First-principles data

formula; space group; measured; theory; result
Ba2Pr7P6 (barium praseodymium phosphide); R-3m; -; r²SCAN+rVV10; "mass density 5.04 g/cc; signed distance to the hull of all other phases (positive above) 25 meV per atom; D(EF) 0.43 per eV per atom"
WMoS8; P1; -; vdW-DF-cx; "mass density 3.96 g/cc; signed distance to the hull of all other phases (positive above) 42 meV per atom"
trifluorosulfonium tetrafluoroborate; Pnma; -; r²SCAN+rVV10; "mass density 2.64 g/cc; signed distance to the hull of all other phases (positive above) -36 meV per atom; cohesive energy 4.08 eV/atom"
Ba11SnSiAs8; Iba2; -; r²SCAN+rVV10; "mass density 5.20 g/cc; signed distance to the hull of all other phases (positive above) 108 meV per atom; cohesive energy 3.88 eV/atom"
SrBiFeTiO6; R3; -; r²SCAN+U; mass density 6.65 g/cc
ordered Rb0.75Li0.25Br; R-3c; -; r²SCAN+rVV10; "mass density 3.38 g/cc; signed distance to the hull of all other phases (positive above) 24 meV per atom; cohesive energy 3.16 eV/atom"
NaCaGa4P4; P-3m1; -; PBEsol; "mass density 3.75 g/cc; signed distance to the hull of all other phases (positive above) 40 meV per atom; D(EF) 0.24 per eV per atom"
tantalum(IV) oxide; Fm-3m; TaO2 (phase not stated): density = 10 g/cm³ (tetragonal); r2SCAN; "mass density 11.44 g/cc; signed distance to the hull of all other phases (positive above) 297 meV per atom; cohesive energy 7.14 eV/atom; D(EF) 0.47 per eV per atom"
cesium metatitanate; Cmce; -; r²SCAN+U; "mass density 4.41 g/cc; signed distance to the hull of all other phases (positive above) -30 meV per atom"
Ca2WO5 (calcium tungsten oxide); P2_1; -; r²SCAN+U; "mass density 5.52 g/cc; signed distance to the hull of all other phases (positive above) 38 meV per atom"
Sn2Ta2O9 (tin tantalum oxide); C2/c; -; r2SCAN; "mass density 7.89 g/cc; signed distance to the hull of all other phases (positive above) 3 meV per atom; cohesive energy 6.22 eV/atom"
Ca2AuP (calcium gold phosphide); Fm-3m; -; r2SCAN; "mass density 5.66 g/cc; signed distance to the hull of all other phases (positive above) 89 meV per atom; cohesive energy 3.78 eV/atom"
TiMo3N; P4/nmm; -; r2SCAN; "mass density 8.70 g/cc; signed distance to the hull of all other phases (positive above) 90 meV per atom; cohesive energy 5.96 eV/atom; D(EF) 0.55 per eV per atom"
SrCd2Sb2; P-3m1; -; r²SCAN+rVV10; "mass density 6.11 g/cc; signed distance to the hull of all other phases (positive above) -60 meV per atom; cohesive energy 2.68 eV/atom"
Ca6FeN5 (calcium iron nitride); Pnma; -; r2SCAN; "mass density 2.99 g/cc; signed distance to the hull of all other phases (positive above) -14 meV per atom; cohesive energy 4.38 eV/atom"
intermetallic Zn3GaAl4; R-3m; -; PBEsol; "mass density 4.99 g/cc; signed distance to the hull of all other phases (positive above) 22 meV per atom; D(EF) 0.38 per eV per atom"